[perturbation theory for the dielectric response (r2SCAN)] Sb2Se2S (Pnma): electronic permittivity behind the polarons = 12.60
[perturbation theory for the dielectric response (r2SCAN)] Sr3TeO6 (P21/c): electronic permittivity behind the polarons = 3.40
[r²SCAN] SiP2O7 (P63/m): electronic permittivity behind the polarons = 2.51, static permittivity behind the polarons = 5.8, mean energy of the longitudinal polar phonons = 110 meV